{"formula": "ligand-exchange pathway from NbF5 + Si2H6 to NbHF4 + SiH3SiH2F in the gas phase", "xc": "ωB97X-D3(BJ)", "newly formed Nb–H bond distance in product 1 [angstrom]": 1.73, "MBO of the newly formed Nb–H bond in product 1": 0.96, "Nb Hirshfeld charge (first product) [e]": 1.05, "Si-F bond length in the second product (bond formed by the reaction) [angstrom]": 1.61, "Mayer bond order of the second product's new silicon–fluorine bond": 1.06, "Hirshfeld charge of the reaction-site Si atom in the second product [e]": 0.33}
{"formula": "gas-phase ligand exchange Nb(N(CH3)2)5 + AlH3 → NbH(N(CH3)2)4 + AlH2(N(CH3)2)", "xc": "ωB97X-D3(BJ)", "newly formed Nb–H bond distance in product 1 [angstrom]": 1.74, "MBO of the newly formed Nb–H bond in product 1": 0.91, "Nb Hirshfeld charge (first product) [e]": 0.76, "Al-N bond length in the second product (bond formed by the reaction) [angstrom]": 1.77, "Mayer bond order of the second product's new aluminum–nitrogen bond": 1.20, "Hirshfeld charge on Al in the second product [e]": 0.49}
{"formula": "gaseous NbH(OEt)4", "xc": "PBE0-D3(BJ)", "distance from the central Nb to the ligand H atom [angstrom]": 1.773, "shortest Nb-O distance, centre to ligand [angstrom]": 1.880, "longest Nb-O bond length, centre to ligand [angstrom]": 1.890, "intrinsic atomic orbital charge on the central Nb [e]": 1.60, "net Bader charge on the Nb center [e]": 2.66}
{"formula": "gaseous NbHF4", "xc": "PBE0-D3(BJ)", "distance from the central Nb to the ligand H atom [angstrom]": 1.730, "shortest Nb-F distance, centre to ligand [angstrom]": 1.833, "longest Nb-F bond length, centre to ligand [angstrom]": 1.858, "intrinsic atomic orbital charge on the central Nb [e]": 1.94, "net Bader charge on the Nb center [e]": 2.86}
{"formula": "ligand-exchange pathway from Nb(CH3O)5 + AlH3 to NbH(CH3O)4 + AlH2(CH3O) in the gas phase", "xc": "ωB97X-D3(BJ)", "newly formed Nb–H bond distance in product 1 [angstrom]": 1.77, "MBO of the newly formed Nb–H bond in product 1": 0.95, "Nb Hirshfeld charge (first product) [e]": 0.90, "Al-O bond length in the second product (bond formed by the reaction) [angstrom]": 1.69, "Mayer bond order of the second product's new aluminum–oxygen bond": 1.17, "Hirshfeld charge on Al in the second product [e]": 0.56}
{"formula": "ligand-exchange pathway from Nb(CH3)3Cl2 + BH3 to NbH(CH3)3Cl + BH2Cl in the gas phase", "xc": "ωB97X-D3(BJ)", "newly formed Nb–H bond distance in product 1 [angstrom]": 1.72, "MBO of the newly formed Nb–H bond in product 1": 0.94, "Nb Hirshfeld charge (first product) [e]": 0.75}